Simulation summary

RuSi (space group Pm-3m), dissolved Mo, element-rich limits at μ$_{i}$ = μ$_{i}$(pure element) or where a vacancy formation energy reaches zero, other compounds neglected | PBEsol on r2SCAN geometries (remark: the same calculation in r2SCAN missed its lab check; may not be converged with the cell's size; this route is in doubt) | Ru-rich equilibrium activation enthalpy of diffusion via V_Ru, with its most stable site as the zero of energy: 5.23 eV | Si-rich equilibrium activation enthalpy of diffusion via V_Ru, with its most stable site as the zero of energy: 4.31 eV